MgFe2O4 [Imma]
functional: r²SCAN+D3
remark: D3 may have made this false
spin magnetic moment of Fe: 3.79 μ_B
observed: MgFe2O4 (spinel, Fd-3m): ordered moment 3.89 μB (for Fe, Fe3+ on tetrahedral A site, 14 mol% Mg on A sites, neutron diffraction)

marcasite-type FeSe2 [Pnnm]
functional: HSE06
spin magnetic moment of Fe: 0.00 μ_B